Computed values

Within DFT-HSE06, V_O with added F near the a-SiO$_{2}$/a-InGaZnO$_{4}$ interface (model 2) (a-InGaZnO$_{4}$ side of interface 1, d = 3.2 Å) (remark: one site in one model; shallow levels aren't counted; includes a wider rearrangement of the stack) is found to have a q for E$_{VBM}$ ≤ E$_{F}$ ≤ E$_{CBM}$ in a-InGaZnO$_{4}$ of 1 e.